Computed values

With r²SCAN, we obtain for the Sr-Ca-Ir compound Sr₂Ca₆Ir [Fm3̄m, no. 225] a volume of 42 Å³ per atom.
Calculations on the Fe-Ir compound Fe₄Ir [I4/m, no. 87] with r2SCAN+rVV10 yield a volume of 12 Å³ per atom.
With r2SCANh, we obtain for Hf2TiO6 [P42/mnm] a volume of 12 Å³ per atom.
Calculations on MgZn₄S₅ (magnesium zinc sulfide) [P3m1, no. 156] with HSE06 yield a volume of 21 Å³ per atom.